First-principles data

formula & case & functional & remark & result \\
\hline
amorphous In-Ga-O with In:Ga = 1:5 & O atom (neighbours Ga at 1.80 Å (which has 4 O), Ga at 1.91 Å (6 O), Ga at 1.94 Å (6 O)), quenched, defect-free, sample ID 2, 1 eV broadening applied, energy calibrant: measured ZnO peak & r²SCAN with half a core hole & not checked against measurements; a learned potential made the glass & O K-edge XANES peak height (absolute cross section, peak 1 of 2) 0.88 Mb; O K-edge XAS peak cross-section (peak 2 of 2) 1.54 Mb \\
amorphous In-Zn-O with In:Zn = 2:1 & O atom (neighbours In at 2.07 Å (which has 5 O), In at 2.08 Å (6 O), In at 2.08 Å (5 O)), quenched, defect-free, sample ID 5, 1 eV broadening applied, energy calibrant: measured ZnO peak & r²SCAN with half a core hole & not checked against measurements; a learned potential made the glass & O K-edge XANES peak height (absolute cross section, peak 1 of 4) 0.95 Mb; O K-edge XAS peak cross-section (peak 2 of 4) 0.84 Mb; O K-edge XANES peak cross-section (peak 3 of 4) 0.87 Mb; absolute height of the 4th of 4 oxygen K-edge XAS peaks 0.41 Mb \\
amorphous Ga-Zn oxide (Ga:Zn = 5:1) & O atom (neighbours Ga at 1.83 Å (which has 4 O), Ga at 1.91 Å (5 O), Zn at 2.03 Å (5 O)), defect-free, quenched sample 6, 1 eV broadening, energy scale calibrated to ZnO's measured peak & LAK with a full core hole on r²SCAN geometries & not checked against measurements; a learned potential made the glass & O K-edge XANES peak height (absolute cross section, peak 1 of 3) 1.17 Mb; O K-edge XAS peak cross-section (peak 2 of 3) 0.69 Mb; O K-edge XANES peak cross-section (peak 3 of 3) 0.49 Mb \\
amorphous Ga-Zn-O with Ga:Zn = 1:1 & O atom (neighbours Ga at 1.80 Å (which has 4 O), Zn at 1.95 Å (4 O), Zn at 1.98 Å (4 O); 3.4 Å from the defect) at an O vacancy (charge 0; the missing O was bonded to 2 Ga and 1 Zn; nearest metals Ga at 1.5 Å, Ga at 1.7 Å, Zn at 2.5 Å, Ga at 3.5 Å and Ga at 3.8 Å), 1 eV line broadening, absolute energy scale set by the measured peak of ZnO & r²SCAN with half a core hole & not checked against measurements; a learned potential made the glass & O K-edge XANES peak height (absolute cross section, peak 1 of 3) 1.04 Mb; O K-edge XAS peak cross-section (peak 2 of 3) 0.96 Mb; O K-edge XANES peak cross-section (peak 3 of 3) 0.57 Mb \\
amorphous Ga-Zn-O with Ga:Zn = 2:1 & O atom (neighbours Ga at 1.87 Å (which has 3 O), Ga at 1.88 Å (5 O), Ga at 1.98 Å (5 O); 3.06 Å from the defect) at an O vacancy (charge 0; the missing O was bonded to 3 Ga; nearest metals Ga at 1.4 Å, Ga at 1.6 Å, Ga at 2.0 Å, Zn at 3.4 Å and Ga at 3.5 Å), 1 eV line broadening, absolute energy scale set by the measured peak of ZnO & LAK with a full core hole on r²SCAN geometries & not checked against measurements; a learned potential made the glass & O K-edge XANES peak height (absolute cross section, peak 1 of 5) 0.75 Mb; O K-edge XAS peak cross-section (peak 2 of 5) 0.72 Mb; O K-edge XANES peak cross-section (peak 3 of 5) 0.91 Mb; absolute height of the 4th of 5 oxygen K-edge XAS peaks 0.71 Mb; absolute height of the 5th of 5 oxygen K-edge XAS peaks 0.40 Mb \\
amorphous In-Zn-O with In:Zn = 1:2 & O atom (neighbours Zn at 1.97 Å (which has 4 O), Zn at 2.00 Å (4 O), In at 2.12 Å (6 O), Zn at 2.19 Å (5 O)), quenched, defect-free, sample ID 3, 1 eV broadening applied, energy calibrant: measured ZnO peak & r²SCAN with half a core hole & not checked against measurements; a learned potential made the glass & O K-edge XANES peak height (absolute cross section, peak 1 of 3) 0.93 Mb; O K-edge XAS peak cross-section (peak 2 of 3) 1.11 Mb; O K-edge XANES peak cross-section (peak 3 of 3) 0.50 Mb \\
amorphous oxide with a metal composition of In:Ga:Zn = 10:1:1 & O atom (neighbours In at 2.11 Å (which has 5 O), In at 2.17 Å (5 O), In at 2.17 Å (6 O), In at 2.18 Å (6 O)), quenched, defect-free, sample ID 6, 1 eV broadening applied, energy calibrant: measured ZnO peak & LAK with a full core hole on r²SCAN geometries & not checked against measurements; a learned potential made the glass & O K-edge XANES peak height (absolute cross section, peak 1 of 4) 1.11 Mb; O K-edge XAS peak cross-section (peak 2 of 4) 0.67 Mb; O K-edge XANES peak cross-section (peak 3 of 4) 0.69 Mb; absolute height of the 4th of 4 oxygen K-edge XAS peaks 0.33 Mb \\
InGaZnO$_{4}$ (amorphous, quench rate = 3 K/ps) & O atom (neighbours Ga at 1.85 Å (which has 4 O), In at 2.12 Å (6 O), Zn at 2.13 Å (4 O), In at 2.52 Å (6 O)), quenched, defect-free, sample ID 8, 1 eV broadening applied, energy calibrant: measured ZnO peak & LAK with a full core hole on r²SCAN geometries & not checked against measurements; a learned potential made the glass & O K-edge XANES peak height (absolute cross section, peak 1 of 3) 0.91 Mb; O K-edge XAS peak cross-section (peak 2 of 3) 0.93 Mb; O K-edge XANES peak cross-section (peak 3 of 3) 0.89 Mb \\
amorphous In-Ga-O with In:Ga = 2:1 & O atom (neighbours Ga at 1.89 Å (which has 6 O), In at 2.23 Å (6 O), In at 2.26 Å (6 O), In at 2.28 Å (4 O); 3.51 Å from the defect) at an O vacancy (charge 0; the missing O was bonded to 2 In and 2 Ga; nearest metals In at 1.7 Å, Ga at 1.7 Å, In at 2.1 Å, Ga at 2.9 Å and Ga at 3.6 Å), 1 eV line broadening, absolute energy scale set by the measured peak of ZnO & r²SCAN with a full core hole & not checked against measurements; a learned potential made the glass; includes a lasting rearrangement of the glass & O K-edge XANES peak height (absolute cross section, peak 1 of 3) 1.32 Mb; O K-edge XAS peak cross-section (peak 2 of 3) 0.71 Mb; O K-edge XANES peak cross-section (peak 3 of 3) 0.82 Mb \\
amorphous In-Ga-O with In:Ga = 1:2 & O atom (neighbours In at 2.11 Å (which has 5 O), Ga at 2.14 Å (5 O), In at 2.18 Å (6 O), In at 2.19 Å (5 O)), quenched, defect-free, sample ID 5, 1 eV broadening applied, energy calibrant: measured ZnO peak & LAK with a full core hole on r²SCAN geometries & not checked against measurements; a learned potential made the glass & O K-edge XANES peak height (absolute cross section, peak 1 of 4) 1.21 Mb; O K-edge XAS peak cross-section (peak 2 of 4) 0.77 Mb; O K-edge XANES peak cross-section (peak 3 of 4) 0.81 Mb; absolute height of the 4th of 4 oxygen K-edge XAS peaks 0.36 Mb \\
amorphous oxide with a metal composition of In:Ga:Zn = 1:1:2 & O atom (neighbours Ga at 1.84 Å (which has 4 O), Ga at 1.85 Å (4 O), Zn at 2.01 Å (4 O)), quenched, defect-free, sample ID 7, 1 eV broadening applied, energy calibrant: measured ZnO peak & r²SCAN with half a core hole & not checked against measurements; a learned potential made the glass & O K-edge XANES peak height (absolute cross section, peak 1 of 4) 1.05 Mb; O K-edge XAS peak cross-section (peak 2 of 4) 1.32 Mb; O K-edge XANES peak cross-section (peak 3 of 4) 0.50 Mb; absolute height of the 4th of 4 oxygen K-edge XAS peaks 0.52 Mb \\
amorphous In-Zn-O with In:Zn = 5:1 & O atom (of a hydroxyl; neighbours Zn at 1.98 Å (which has 4 O), Zn at 2.12 Å (5 O), In at 2.21 Å (6 O); H at 1.026 Å; 1.03 Å from the defect) at interstitial H (charge +1; as a hydroxyl; nearest metals Zn at 2.5 Å, Zn at 2.5 Å, In at 2.7 Å, In at 2.7 Å and In at 2.8 Å), 1 eV line broadening, absolute energy scale set by the measured peak of ZnO & LAK with a full core hole on r²SCAN geometries & not checked against measurements; a learned potential made the glass & O K-edge peak absorption cross section (single peak) 1.25 Mb \\
amorphous In-Ga-Zn oxide (In:Ga:Zn = 2:3:1) & O atom (neighbours Ga at 1.83 Å (which has 4 O), In at 2.07 Å (6 O), In at 2.21 Å (6 O)), defect-free, quenched sample 3, 1 eV broadening, energy scale calibrated to ZnO's measured peak & r²SCAN with half a core hole & not checked against measurements; a learned potential made the glass & O K-edge XANES peak height (absolute cross section, peak 1 of 3) 0.74 Mb; O K-edge XAS peak cross-section (peak 2 of 3) 1.40 Mb; O K-edge XANES peak cross-section (peak 3 of 3) 0.42 Mb \\
In$_{2}$O$_{3}$ in the amorphous phase & O atom (neighbours In at 2.10 Å (which has 5 O), In at 2.16 Å (6 O), In at 2.19 Å (6 O)), lower-energy rearrangement of defect-free quenched sample 2, with a broadening of 1 eV, photon energies calibrated to the peak measured for ZnO & r²SCAN with half a core hole & not checked against measurements; a learned potential made the glass & O K-edge XANES peak height (absolute cross section, peak 1 of 2) 0.79 Mb; O K-edge XAS peak cross-section (peak 2 of 2) 1.03 Mb \\
amorphous In-Ga-O with In:Ga = 1:1 & O atom (neighbours In at 2.01 Å (which has 6 O), Ga at 2.02 Å (5 O), In at 2.26 Å (7 O), In at 2.29 Å (6 O)), quenched, defect-free, sample ID 8, 1 eV broadening applied, energy calibrant: measured ZnO peak & r²SCAN with a full core hole & not checked against measurements; a learned potential made the glass & O K-edge XANES peak height (absolute cross section, peak 1 of 4) 0.96 Mb; O K-edge XAS peak cross-section (peak 2 of 4) 0.69 Mb; O K-edge XANES peak cross-section (peak 3 of 4) 0.72 Mb; absolute height of the 4th of 4 oxygen K-edge XAS peaks 0.72 Mb \\
amorphous In-Zn-O with In:Zn = 1:5 & O atom (neighbours In at 2.01 Å (which has 4 O), Zn at 2.01 Å (4 O), Zn at 2.12 Å (4 O), Zn at 2.27 Å (4 O); 2.29 Å from the defect) at an O vacancy (charge 0; the missing O was bonded to 1 In and 3 Zn; nearest metals Zn at 1.7 Å, Zn at 1.9 Å, Zn at 2.0 Å, In at 2.6 Å and Zn at 3.1 Å), 1 eV line broadening, absolute energy scale set by the measured peak of ZnO & r²SCAN with a full core hole & not checked against measurements; a learned potential made the glass; it may ionize in a larger cell & O K-edge XANES peak height (absolute cross section, peak 1 of 4) 0.51 Mb; O K-edge XAS peak cross-section (peak 2 of 4) 0.90 Mb; O K-edge XANES peak cross-section (peak 3 of 4) 0.68 Mb; absolute height of the 4th of 4 oxygen K-edge XAS peaks 0.67 Mb \\
amorphous In-Ga-Zn oxide (In:Ga:Zn = 1:4:1) & O atom (neighbours Ga at 1.81 Å (which has 4 O), Ga at 1.89 Å (6 O), Zn at 2.05 Å (5 O)), defect-free, quenched sample 8, 1 eV broadening, energy scale calibrated to ZnO's measured peak & r²SCAN with half a core hole & not checked against measurements; a learned potential made the glass & O K-edge XANES peak height (absolute cross section, peak 1 of 3) 1.22 Mb; O K-edge XAS peak cross-section (peak 2 of 3) 0.84 Mb; O K-edge XANES peak cross-section (peak 3 of 3) 0.64 Mb \\
amorphous Ga-Zn-O with Ga:Zn = 1:5 & O atom (neighbours Zn at 1.95 Å (which has 4 O), Zn at 1.96 Å (4 O), Zn at 2.00 Å (4 O), Ga at 2.11 Å (5 O)), quenched, defect-free, sample ID 3, 1 eV broadening applied, energy calibrant: measured ZnO peak & r²SCAN with a full core hole & not checked against measurements; a learned potential made the glass & O K-edge XANES peak height (absolute cross section, peak 1 of 2) 1.22 Mb; O K-edge XAS peak cross-section (peak 2 of 2) 0.51 Mb \\
amorphous Ga-Zn oxide (Ga:Zn = 1:2) & O atom (neighbours Ga at 1.83 Å (which has 4 O), Zn at 1.99 Å (4 O), Zn at 2.12 Å (4 O), Zn at 2.13 Å (5 O)), defect-free, quenched sample 2, 1 eV broadening, energy scale calibrated to ZnO's measured peak & r²SCAN with half a core hole & not checked against measurements; a learned potential made the glass & O K-edge XANES peak height (absolute cross section, peak 1 of 3) 0.92 Mb; O K-edge XAS peak cross-section (peak 2 of 3) 1.22 Mb; O K-edge XANES peak cross-section (peak 3 of 3) 0.55 Mb \\
amorphous In-Ga-Zn oxide (In:Ga:Zn = 1:3:2) & O atom (neighbours Ga at 1.84 Å (which has 4 O), Zn at 1.90 Å (3 O), Zn at 2.13 Å (4 O), In at 2.37 Å (6 O); 3.01 Å from the defect) at an O vacancy (charge +2; the missing O was bonded to 1 In, 1 Ga and 1 Zn; nearest metals Zn at 2.4 Å, In at 2.9 Å, Ga at 3.2 Å, Ga at 3.3 Å and Ga at 3.4 Å), 1 eV broadening, energy scale calibrated to ZnO's measured peak & r²SCAN with a full core hole & not checked against measurements; a learned potential made the glass & O K-edge peak absorption cross section (single peak) 1.22 Mb \\
amorphous In-Ga-Zn oxide (In:Ga:Zn = 1:2:1) & O atom (neighbours Ga at 2.00 Å (which has 6 O), Zn at 2.02 Å (4 O), In at 2.19 Å (6 O), In at 2.19 Å (5 O)), defect-free, quenched sample 8, 1 eV broadening, energy scale calibrated to ZnO's measured peak & r²SCAN with a full core hole & not checked against measurements; a learned potential made the glass & O K-edge XANES peak height (absolute cross section, peak 1 of 4) 0.98 Mb; O K-edge XAS peak cross-section (peak 2 of 4) 0.96 Mb; O K-edge XANES peak cross-section (peak 3 of 4) 0.88 Mb; absolute height of the 4th of 4 oxygen K-edge XAS peaks 0.28 Mb \\
amorphous oxide with a metal composition of In:Ga:Zn = 5:1:6 & O atom (neighbours In at 2.09 Å (which has 5 O), Zn at 2.15 Å (4 O), Zn at 2.16 Å (5 O), In at 2.26 Å (6 O)), quenched, defect-free, sample ID 5, 1 eV broadening applied, energy calibrant: measured ZnO peak & r²SCAN with half a core hole & not checked against measurements; a learned potential made the glass & O K-edge XANES peak height (absolute cross section, peak 1 of 4) 1.27 Mb; O K-edge XAS peak cross-section (peak 2 of 4) 0.79 Mb; O K-edge XANES peak cross-section (peak 3 of 4) 0.83 Mb; absolute height of the 4th of 4 oxygen K-edge XAS peaks 0.53 Mb \\
amorphous In-Ga-Zn oxide (In:Ga:Zn = 1:1:4) & O atom (neighbours Ga at 1.85 Å (which has 4 O), Zn at 1.91 Å (4 O), In at 2.11 Å (5 O)), defect-free, quenched sample 5, 1 eV broadening, energy scale calibrated to ZnO's measured peak & r²SCAN with a full core hole & not checked against measurements; a learned potential made the glass & O K-edge XANES peak height (absolute cross section, peak 1 of 4) 0.90 Mb; O K-edge XAS peak cross-section (peak 2 of 4) 0.79 Mb; O K-edge XANES peak cross-section (peak 3 of 4) 0.63 Mb; absolute height of the 4th of 4 oxygen K-edge XAS peaks 0.41 Mb \\
amorphous oxide with a metal composition of In:Ga:Zn = 3:1:1 & O atom (neighbours Ga at 1.93 Å (which has 5 O), Zn at 2.08 Å (5 O), In at 2.18 Å (6 O), In at 2.34 Å (6 O)), quenched, defect-free, sample ID 7, 1 eV broadening applied, energy calibrant: measured ZnO peak & r²SCAN with a full core hole & not checked against measurements; a learned potential made the glass & O K-edge XANES peak height (absolute cross section, peak 1 of 5) 1.00 Mb; O K-edge XAS peak cross-section (peak 2 of 5) 0.71 Mb; O K-edge XANES peak cross-section (peak 3 of 5) 0.74 Mb; absolute height of the 4th of 5 oxygen K-edge XAS peaks 0.64 Mb; absolute height of the 5th of 5 oxygen K-edge XAS peaks 0.39 Mb \\